Calculated properties

GaCu2Sr (R-3m), (11-20) facet, t_film = 8.5 Å | PBE+D3(BJ) (remark: doubtful: it includes the strain energy of another functional's geometry) | surface energy 1.24 J/m²
CuPt-ordered GaAs0.5Sb0.5 (R3m), (11-20) facet, t_film = 6.3 Å | MACE-MPA-0 (machine-learned potential) | surface energy 0.45 J/m²
SnCu2Ag (Ama2), (100) facet, t_film = 4.4 Å | PBE | surface energy 0.74 J/m²
Cu2SrO3 (Cmmm), (100) facet, t_film = 9.8 Å | r2SCAN | surface energy 1.03 J/m²
fluorite-type cobalt disilicide, (111) facet, t_film = 9.2 Å | r2SCAN+rVV10 (remark: doubtful: it includes the strain energy of another functional's geometry) | surface energy 1.98 J/m²
iron monoaluminide (Pm-3m), (110) facet, t_film = 4.0 Å | PBE (remark: doubtful: it includes the strain energy of another functional's geometry) | surface energy 1.73 J/m²
MgO (Fm-3m), (001) surface, 8.5 Å film | PBE | surface energy 0.90 J/m² [measured: surface energy 1.2 J/m² ((001) face, extrapolated to 0 K)]
TaRuO4 (Cmmm), (100) surface, 6.4 Å film | PBE (remark: doubtful: it includes the strain energy of another functional's geometry) | surface energy 1.14 J/m²
ZrTiO4 (Pmma), (100) surface, 3.9 Å film | r2SCAN | surface energy 0.80 J/m²
ordered GaP0.4As0.4Sb0.2 (R3m), (11-20) facet, t_film = 8.1 Å | LDA (remark: doubtful: it includes the strain energy of another functional's geometry) | surface energy 0.75 J/m²
BiCuOTe (P4/nmm), (100) facet, t_film = 6.0 Å | PBE+D3(BJ) (remark: doubtful: it includes the strain energy of another functional's geometry) | surface energy 0.74 J/m²
GeZrO4 (Cmmm), (010) facet, t_film = 6.7 Å | rigid-ion Morse (force field) | surface energy 2.03 J/m²
cadmium monoxide (Fm-3m), (001) facet, t_film = 14.1 Å | WC | surface energy 0.67 J/m² [measured: CdO (Fm-3m): mean surface energy 0.5 J/m² (rough surface enthalpy from heat of dissolution of powder, heat of solution calorimetry)]
platinum digermanide (Pnnm), (001) facet, t_film = 7.3 Å | r2SCAN | surface energy 1.14 J/m²
disilver sulfide (Cmcm), (010) facet, t_film = 11.1 Å | PET-OMat-S (machine-learned potential) | surface energy 0.12 J/m²
MoW2Si6 (C222), (001) facet, t_film = 19.9 Å | PBE | surface energy 1.96 J/m²